Computed values

transition-state theory on rev-vdW-DF2//r2SCAN+rVV10 gives the reaction HfCp(NMe2)3 → C11H22HfN3* + H* (by C-H scission; HfCp(NMe2)3 = (cyclopentadienyl)tris(dimethylamido)hafnium) at a full inhibitor layer of 1,2,4-triazole (bound by triazole → C2H3N3*; 2.7 per nm²), less one molecule per cell, on clean (110) surface of tungsten (in-plane cell area 1.48 nm², pressure of the gas 10 Pa) (remark: not checked against measurements; with estimated vibrations) a common logarithm of the net per-site reaction rate in s⁻¹ at 150 °C, competition from other reactions ignored of 4.1, a common logarithm of the net per-site reaction rate in s⁻¹ at 250 °C, competition from other reactions ignored of 4.1 and a common logarithm of the net per-site reaction rate in s⁻¹ at 350 °C, competition from other reactions ignored of 4.0. HSE06 on r2SCAN geometries predicts that 4H-SiC:P (P63mc, [P] = 1.0×10²¹ cm⁻³, 2.08% of C sites) (periodically repeated neutral dopants, h site coordinated by 4 Si, r2SCAN lattice constants of the pristine host, site symmetry 3m, no SOC) (remark: not checked against measurements; another form is close in energy, and other methods may prefer it) has a number of delocalised electrons contributed per dopant of 1. HSE06 on r2SCAN geometries predicts that an O atom (bonded to 1 In, 1 Ga and 1 Zn; 3.82 Å from the defect) at interstitial H (charge +1; as a hydroxyl; nearest metals Zn at 2.3 Å, Ga at 2.5 Å, In at 2.7 Å, Zn at 2.8 Å and Ga at 3.0 Å) in amorphous phase of In-Ga-Zn-O with 1:2:1 cation stoichiometry (remark: such values missed their lab check; a learned potential made the glass; includes a lasting rearrangement of the glass) has a ¹⁷O C_Q of 5.27 MHz. r2SCAN+rVV10 gives a perovskite (BaTiO3)_8 cell with Y occupying 1 and Nb occupying 1 of the Ti positions (most stable of the configurations tested, unstressed, monoclinic Cm) (remark: not checked against measurements) an average Ba bond length of 2.873 Å, a shortest bond distance involving barium of 2.752 Å, a Ba-site ECoN of 11.7, a maximum barium offset with respect to its site in the ideal structure of 0.17 Å, an average Ti bond length of 1.919 Å and a shortest bond distance involving titanium of 1.806 Å. DFT (PBEsol) gives a 5-atom Ti cluster on monolayer MoS2 (lowest form found, unreacted with the surface) (remark: the same calculation in r2SCAN+rVV10 missed its lab check; rests on an intact structure that is metastable against reacting with the surface) an Eb = [n E_adatom/slab − E_cluster/slab − (n − 1) E_slab]/n of 1.48 eV, a single-atom removal energy, referenced to an isolated adatom on the surface of 1.97 eV, an E_form per atom (vs. bulk metal) of 1.31 eV, a binding energy per atom relative to free atoms (positive = bound) of 4.52 eV and a ΔE of fission into supported clusters of size 3 and 2 of 1.43 eV. TASK on r2SCAN geometries gives Si3Ge (P-4m2) at a substitutional Te doping level of 1.5×10²¹/cm³ (4.17% of Si positions) (ordered alloy, periodic array of neutral dopants, site beside 2 Si and 2 Ge, at the undoped r2SCAN lattice, site symmetry mm2, no spin-orbit coupling) (remark: not checked against measurements; another form is close in energy, and other methods may prefer it) a Fermi level position above the conduction band edge of the undoped host in the rigid-band approximation (RBA) at the same electron count of 0.806 eV and a N(EF) of the undoped host with rigid bands filled to the same electron concentration of 9.1e+21 per eV per cm³. harmonic transition-state theory on rev-vdW-DF2 predicts that the surface reaction HCO(a) → CO(a) + H(a) on the N termination of ε-TaN(10-11) (remark: this method missed its lab check on barriers; the saddle has no imaginary mode on a rigid slab; the barrier may be too low, as DFT didn't follow the whole path) has a log10(k1/s⁻¹), forward step, T = 200 °C of -0.5, a log10(k1/s⁻¹), forward step, T = 300 °C of 2.1, a log10(k1/s⁻¹), forward step, T = 400 °C of 3.9 and a base-10 logarithm of the per-site reverse rate constant in s⁻¹ at 300 °C and unit coverages of 5.0. r2SCAN+rVV10 predicts that wurtzite GaN with Sr on 8.33% of the cation sites and Ti on 8.33% of the cation sites (stress-free, one quasi-random Ga40Sr4Ti4N48 cell, single domain) (remark: this method missed its lab check) has a d33 of 4.0 pm/V, a d31 of -1.8 pm/V, a d15 of -4.1 pm/V and an effective d33,f of a film clamped by its substrate, along c of 2.73 pm/V. transition-state theory on r2SCAN+rVV10 gives the reaction Si-C + HF → Si-F + H-C of one molecule with one Si-C bond in hydrogenated amorphous SiCN with 39 atomic percent hydrogen (simulated as Si36N22C28H54) (at one 1.89 Å Si–C bond selected for a low-energy product, attacked Si coordinated by 1 H, 1 N and 2 C, leaving C by 1 H and 3 Si at 90°, 110° and 146° to that bond) (remark: not checked against measurements; the glass is a bond-switching model; may be several orders of magnitude too high; no tunnelling or back reaction) a log10 of the rate constant in s⁻¹ from the pre-reaction complex at 25 °C of -3.6 and a log10 of the reaction rate per bond in s⁻¹ at 25 °C, in equilibrium with the gas at 1 bar of -4.2. r2SCAN+rVV10 gives a polar o-phase (Pca21) HfO2 (100) film with 6 layers of metal ions and vacuum on both sides (top and bottom surfaces each with 1 adsorbed NH3 per 25 Å² cell, polar direction c) (remark: not checked against measurements) a relative polar displacement (film center/bulk, along P_bulk) of 91 %, an in-plane polar displacement of cations relative to anions at the film centre (magnitude) of 0.263 Å and an out-of-plane cation–anion polar displacement magnitude δ⊥ at the film center of 0.002 Å. PBE0-D3(BJ)//ωB97X-D3(BJ) gives the gas-phase ion-pair formation e⁻ + CF3CH=CHF → CF3CHCF⁺ (rearranged) + H⁻ + e⁻ (parent molecule: (E)-1,3,3,3-tetrafluoropropene) (remark: not checked against measurements) a thermochemical threshold at 0 K of 10.96 eV. r2SCAN meta-GGA gives a Zn atom (bonded to 4 O; 2.97 Å from the defect) at an O vacancy (charge 0; the missing O was bonded to 2 In and 2 Zn; nearest metals Zn at 1.7 Å, In at 1.7 Å, In at 2.3 Å, Zn at 3.0 Å and Ga at 3.5 Å) in amorphous In-Ga-Zn oxide (In:Ga:Zn = 1:1:2) (remark: not checked against measurements; a learned potential made the glass; the structure isn't a minimum in HSE06; with the core hole its sign may differ) an initial-state chemical shift of the Zn 1s binding energy from its mean in the defect-free film of 0.21 eV and a defect-induced initial-state shift in the Zn 1s binding energy of the same atom of 0.16 eV. DD-RSH-CAM gives interstitial Zn (Zn_i) in zinc-blende AlAs (remark: a lower state may be missing; a charge may not be stable; this method missed its lab check on levels) a ZPL position for hole capture by a center of charge +1 of 1.44 eV, a lattice relaxation energy for hole capture by the +1 charge state of 0.60 eV, an emission maximum assuming radiative hole capture by a center of charge +1 of 0.85 eV and a spectral width of the emission at room temperature (h⁺ capture, initial q = +1) of 0.42 eV. r2SCAN ΔSCF gives a Ga atom (neighbours O at 1.79, 1.82, 1.85 and 1.94 Å; nearest metal Ga at 3.01 Å; 2.51 Å from the defect) at interstitial H (charge +1; as a hydroxyl; nearest metals Zn at 2.5 Å, Ga at 2.5 Å, Zn at 2.5 Å, Ga at 2.7 Å and Zn at 3.0 Å) in low-density amorphous structure of InGaZnO4 at 5.53 grams per cubic centimetre (remark: not checked against measurements; a learned potential made the glass; without the cell's charged background, about 0.2 eV higher per unit of positive charge) a Ga 2p core-level binding energy shift relative to the Ga average in the defect-free film of 0.45 eV. RPBE-D3//r2SCAN+rVV10 gives NH on low-cristobalite SiO2(101) with OSiMe3 and OH densities of 2.4 and 2.4 per nm², respectively (molecular adsorption, coverage 0.61 nm⁻²) (remark: not checked against measurements; one of several forms of this termination; at best metastable, as a reacted form is lower in r2SCAN+rVV10) an Ead (negative values indicate attraction to the surface) of -0.32 eV. PW6B95-D3(BJ)//ωB97X-D3(BJ) predicts that the product complex of the gas-phase reaction Ru(EtCp)2 + Si(NH2)4 → Ru(NHSi(NH2)3)(EtCp) + EtCpH (singlet; second reactant: a molecular model of an amino group; surface modeled: silicon nitride; EtCpH: 1-ethylcyclopentadiene) (remark: not checked against measurements) has a ΔH(298 K) relative to separated reactants of 163.0 kJ mol⁻¹. rev-vdW-DF2 predicts that an ordered monolayer of the sulfonic acid C6H6O3S (R-SO3H → RSO3* + H*, R = phenyl, H* on a surface anion) on pristine (0001) face of the α polymorph of Al2O3 (coverage 3.41 molecules nm⁻², 2 per surface cell) (remark: this kind of calculation missed its lab check; such tilts were far too large) has a tail tilt ⟨θ⟩ from the surface normal of 47 deg. HSE06 + transition-state theory with a kT/h prefactor predicts that a regular O atom near the interface of amorphous Al2O3 on β-Ga2O3(-201) (2.6 Å into the amorphous Al2O3 from interface 2, total charge +1, reaction: O-H → H on another O, sought towards the channel's middle) (remark: one path at one site in one model; the products have a lower arrangement; not checked against measurements) has a log10(k_rev/s⁻¹) with zero-point energy correction at 125 °C of 4.1 and a log10(k_rev/s⁻¹) with zero-point energy correction at 400 °C of 7.9. HSE06 hybrid DFT predicts that O vacancy in the vicinity of the a-In3GaZn2O8/a-Al2O3 interface (within a-Al2O3, 5.2 Å beyond interface 1, first shell of 4 Al) (remark: one site in one model; this method missed its lab check) has a 27Al isotropic hyperfine interaction at the main spin-bearing atom, charge state +1 of 429.5 MHz. transition-state theory on rev-vdW-DF2//r2SCAN+rVV10 gives the reaction Mo(PhEt)2 → Mo(PhEt)* + PhEt* (Mo(PhEt)2 = bis(ethylbenzene)molybdenum) at a full inhibitor layer of pyridine (bound by pyridine → C5H4N* + ½ H2; 4.5 per nm²), less one molecule per cell, on bare TiN(100) (1.78 nm² cell, gas at 10 Pa) (remark: not checked against measurements; from a constrained structure, not a true saddle; with estimated vibrations) a base-10 logarithm of the unimolecular rate constant from the adsorbed state in s⁻¹ at 250 °C of -37.9. ωB97X-D3(BJ) gives gaseous SbO (name: antimony monoxide) a zero point energy (ZPE) of 0.057 eV and a harmonic wave number ν̃_harm of 916 cm⁻¹. r2SCAN+rVV10//rev-vdW-DF2 gives the decomposition of CH3CH2CH3* to CH3CH2CH2* and H* on the Sc/Si-terminated (010) surface of ScSi indexed with c < a < b (remark: not checked against measurements; the program warned about an electronic state) a reaction energy with each species adsorbed separately of -0.02 eV. r2SCAN with HSE06 band edges + a polaron self-interaction correction gives Sc-site Ag (AgSc) in monoclinic scandium aluminum nitride (ScAl7N8) (space group Cm, no. 8) (ordered structure, atoms exchanged with the bulk elements) (remark: not checked against measurements) a defect formation energy at mid-gap of 7.57 eV and a ground-state defect charge for EF − EV = Eg/2 of -1 e. ωB97M-V/C-PCM//B3LYP-D4 predicts that H3O⁺-assisted cleavage of the Ti–N bond in Ti(OH)3-NH2 (a model cluster for the oxidized titanium nitride surface) by HF in water (reactants plus 3 explicit H2O, preformed etchant complex conc. 1 M, incoming group attaches to the metal first) (remark: this method missed its lab check; the change with temperature is unreliable; the metal has fewer neighbors than in many solids, so may react far more easily than its film; the metal may hold too few waters; ωB97M-V's barriers on metals are below measured ones) has a log₁₀(k_TST/s⁻¹) per bond (80 °C, [preassociated etchant] = 1 M) of 6.1. HSE06 ΔSCF on r2SCAN+rVV10 geometries predicts that an N atom (in H4HfN2; bonded to 2 H and Hf; one of 2 alike) of the adsorbed product of the step N-H* + N-Hf(NH2)3* → (N)2Hf(NH2)2* + NH3 (earlier: HfCl4 binds at N-H and loses Cl as HCl, then NH3 replaces the grafted group's Cl with NH2, releasing HCl (three times)) on Si3N4(0001) (β phase, NH2: 6.0 nm⁻², NH: 6.0 nm⁻²) (adsorbed at an areal density of 0.67/nm²) (remark: its lab check passed, but had no case like this; the product may have lower forms) has a binding energy Eb of the nitrogen 1s level with respect to the vacuum level of the surface without adsorbates (calibrated to one measured line) of 401.39 eV and a N 1s BE shift from the substrate signal of 0.95 eV. DFT (PBEsol) predicts that perovskite-phase SrTiO3 with Ca occupying 4 of the Sr sites in 8 formula units (one quasi-random cell, (001) film clamped to the lattice of SrVO3, space group Pm, pseudocubic axes a ≤ b) (remark: not checked against measurements; the perovskite cell's tilts and polarity may come from its cation order; for one orientation of the dopants) has an average bond angle at the anions bridging octahedra of 160.3 deg. ωB97X-D3(BJ) gives the pre-reaction complex of the gas-phase silylation IrCl3 + Si2H6 → Ir(SiH3)Cl2 + SiH3Cl (spin triplet) a d(Ir–Cl) for the bond broken by the reaction of 2.27 Å, an iridium-chlorine bond order from Mayer analysis for the bond that the reaction breaks of 0.87, a distance between the two Si atoms of the breaking bond of 2.45 Å, a bond order (Mayer) of the cleaving Si–Si bond of 0.72, a d(Ir–Si) for the bond formed by the reaction of 2.31 Å and an Ir-Si Mayer bond order (bond formed by the reaction) of 0.67. r2SCAN+rVV10//rev-vdW-DF2 gives the reaction CHC(a) → C2(a) + H(a) on IrSi(011), Si termination, b < a < c axis convention (remark: the same calculation in rev-vdW-DF2 missed its lab check) a reaction barrier measured from the adsorbed reactant of 2.15 eV. RPBE on rescaled r2SCAN geometries predicts that the Al-Mn complex formed by replacing two Cu atoms with one Al and one Mn in cubic Cu (space group Fm-3m, no. 225) (108-site supercell, pair separation 4.40 Å, lattice-site separation 4.37 Å, 2 common host neighbors) (remark: the same calculation in r2SCAN missed its lab check on indium's pairs in Cu and Ag) has a binding energy Eb (positive values indicate an attractive interaction) of 0.010 eV. HSE06 hybrid DFT gives F on O's site next to interstitial H in Si2N2O (space group Cmc21) (charge -1, spin 1/2, about Cs symmetry, nucleus: O with 2 Si at 1.62 Å, 3.32 Å from the atom with the most spin) (remark: this charge is never the stable one) a ¹⁷O HFC principal value Aii (lowest in magnitude) of -3.85 MHz, a ¹⁷O principal hyperfine coupling constant (middle by magnitude) of -3.95 MHz, a largest-magnitude principal value of the ¹⁷O hyperfine tensor of -9.50 MHz and a core spin-polarisation contribution to A_iso(¹⁷O) of 1.24 MHz. RPBE//rev-vdW-DF2 gives the reaction Ir(EtCp)(chd)* → Ir(cyclo[C(CHCH3)CHCHCHCH])(chd)* + H* on Ir(111) precovered with 5.0 O per nm² (1.61 nm² cell, chd: 1,3-cyclohexadiene) a ΔETS relative to the clean surface (gas-phase reference for both) of 0.04 eV. DFT (PBEsol) gives cubic intermetallic Cu4Al (space group P2_13, no. 198) (r2SCAN lattice parameters and atomic positions) a resistivity–mean free path product, constant-λ approximation of 17.2 ×10⁻¹⁶ Ω m².